DD-PBE0 on HSE06 geometries gives Ca on Ga's site next to Sc on Ga's site in wurtzite GaN [P63mc] (charge 0, spin 1/2, about C1 symmetry, nucleus: Ga with 4 N at 1.92 to 1.96 Å, 1.96 Å from the atom with the most spin, the lower in isotropic coupling's size of 2 such) a C_Q(⁶⁹Ga) of 21.2 MHz and a net spin within the atom's Voronoi cell of -0.007 electrons.
HSE06 hybrid DFT predicts that W on Ga's site in beta-Ga2O3 [C2/m] (charge +1, spin 1, on the Ga site with 6 O at a mean 2.00 Å, about C1 symmetry, nucleus: Ga with 6 O at 1.91 to 2.13 Å, 3.13 Å from the atom with the most spin) has a C_Q(⁶⁹Ga) of 9.55 MHz, an electric field gradient asymmetry parameter of 0.41, a net spin within the atom's Voronoi cell of 0.012 electrons, a s-orbital spin population in the atom's PAW sphere of 0.010 electrons, a N_p↑ − N_p↓ in the atom's PAW sphere of 0.004 electrons and a d-orbital spin population in the atom's PAW sphere of 0.001 electrons.